Task: estimate the DFT-r2SCAN result for a free-standing 1.14 nm thick (110) film of Cu in No. 225 (9-atomic-layer slab, ordered H adsorption on the top side at a coverage of 5.5 × 10¹⁴ atoms/cm²).
Answer: z(H) − z(highest film atom) 1.07 Å and d_min(H_ads–Cu) 1.63 Å

Q: What does DFT-r2SCAN give for a free-standing 1.28 nm thick (100) film of NiSi in Pnma (20 atomic layers, both faces Si-terminated and cut 0.87 Å above the next Ni layer, with 5.4 H atoms/nm² adsorbed in an ordered layer on the top face)?
A: The z(H) − z(highest film atom) is -0.26 Å and the d_min(H_ads–Ni) is 1.66 Å.